[r2SCAN on HSE06 geometries] carbon (space group Fd3̄m), Ge_C–Mg_C center, charge -1, spin 1/2, about Cs symmetry, nucleus: C with 3 C at 1.45 to 1.53 Å and 1 Mg at 1.84 Å, 2.25 Å from the atom with the most spin (remark: in a test radical the isotropic part was over 25% off the all-electron value): isotropic ¹³C hyperfine coupling constant = 136 MHz, dipolar ¹³C hyperfine coupling constant T (A∥ = a_iso + 2T) = 39.7 MHz